Computed values

* HoNiSi₂ (holmium nickel silicide) (Cmcm, no. 63), (001) facet, top layer HoNiSi₂, then HoNiSi₂: r2SCAN direction-averaged surface stress (tensile positive) 2.5 N/m
* SrSi2 (P4332), (110) surface, ending in 2 Si over SrSi2: r2SCAN direction-averaged surface stress (tensile positive) 1.1 N/m